{"compound": "TiAl2", "space_group": "Cmmm", "system": "-1.2% biaxial strain parallel to (001)", "method": "PBE", "lowest optical phonon at the zone centre (negative if imaginary) [cm⁻¹]": 227.0}
{"compound": "Cu3AuCl4", "space_group": "I4/mmm", "method": "GFN1-xTB (tight binding)", "lowest optical phonon at the zone centre (negative if imaginary) [cm⁻¹]": 21.65}
{"compound": "Al3Sn", "space_group": "I4/mmm", "method": "PBE+D3(BJ)", "lowest optical phonon at the zone centre (negative if imaginary) [cm⁻¹]": 99.93}
{"compound": "WC-type NbN", "method": "r2SCAN", "lowest optical phonon at the zone centre (negative if imaginary) [cm⁻¹]": 519.3}
{"compound": "HfPbSiGeO8", "space_group": "Imm2", "method": "SevenNet-0 (machine-learned potential)", "lowest optical phonon at the zone centre (negative if imaginary) [cm⁻¹]": 49.44}
{"compound": "Ta3VO10", "space_group": "Pm", "system": "-0.75% biaxial strain parallel to (100)", "method": "PET-MAD-S 1.6 (machine-learned potential)", "lowest optical phonon at the zone centre (negative if imaginary) [cm⁻¹]": -122.1}
{"compound": "WTaSi2", "space_group": "P-6m2", "method": "PBEsol", "lowest optical phonon at the zone centre (negative if imaginary) [cm⁻¹]": 128.6}
{"compound": "Cs2Pt3S2Se2", "space_group": "Fmm2", "system": "uniaxial strain ε = -1.5% along [100]", "method": "SevenNet-l3i5 (machine-learned potential)", "lowest optical phonon at the zone centre (negative if imaginary) [cm⁻¹]": 38.01}
{"compound": "InGaAlP3", "space_group": "P3m1", "method": "PBE", "lowest optical phonon at the zone centre (negative if imaginary) [cm⁻¹]": 58.69}
{"compound": "Cd2Hg3S3Se2", "space_group": "R3m", "method": "Stillinger-Weber (force field)", "lowest optical phonon at the zone centre (negative if imaginary) [cm⁻¹]": 32.62}
{"compound": "WSSe", "system": "sheet, +1.5% biaxial strain in its plane", "method": "Stillinger-Weber (force field)", "lowest optical phonon at the zone centre (negative if imaginary) [cm⁻¹]": 200.9}
{"compound": "CaCl2-type CaBr2", "method": "PBEsol", "lowest optical phonon at the zone centre (negative if imaginary) [cm⁻¹]": 37.43}